Computed values

## pristine Mo(110), trimethoxy(phenyl)silane adsorbed, cell footprint 1.12 nm²
r²SCAN+rVV10 results
remark: crowded by its periodic images
minimum C(molecule)–Mo(surface) distance: 2.18 angstrom
minimum O(molecule)–Mo(surface) distance: 2.28 angstrom
minimum Si(molecule)–Mo(surface) distance: 3.14 angstrom
relative lengthening of the adsorbate's most stretched C-C bond on adsorption: 5 %
Bader net charge of the adsorbate: -1.36 e